Calculated properties

According to PBEsol, the band of the bend of OH bonded to Si (the lower in wavenumber of 2 such; one mode per cell) at the reacting site after the step O-HfCl3* + NH3 → O-HfCl2(NH2)* + HCl (earlier: HfCl4 binds at O-H and loses Cl as HCl) on hydroxylated α-cristobalite SiO2(101) (single silanols, 4.9 OH/nm²) (1.6 nm² cell) (remark: not checked against measurements; another conformer than in r2SCAN+rVV10; the product may have lower forms) has an IR band intensity per simulation cell (electric field along the surface normal) of 93 km/mol.